First-principles data

Task: estimate the PBE+D3(BJ) result for MoTiS4 in No. 187 (strained +2.25% in shear between [11-20] and [1-100]) (remark: doubtful).
Answer: mean density of states in a window of roughly ±0.2 eV centred on EF 0.192 states/eV per atom

Task: estimate the GGA-PBEsol result for barium vanadium trisulfide (BaVS3) in No. 194.
Answer: mean density of states in a window of roughly ±0.2 eV centred on EF 0.722 states/eV per atom, spin polarisation near the Fermi level 81.73 % and largest atomic spin magnetic moment 0.701 μB

Task: estimate the revPBE result for fluorite-type platinum dialuminide.
Answer: mean density of states in a window of roughly ±0.2 eV centred on EF 0.401 states/eV per atom and mean carrier speed at the Fermi energy 9.867 10⁵ m/s

Q: What does LDA give for thallium gallium ditelluride (TlGaTe2) in No. 166?
A: The mean density of states in a window of roughly ±0.2 eV centred on EF is 0.359 states/eV per atom.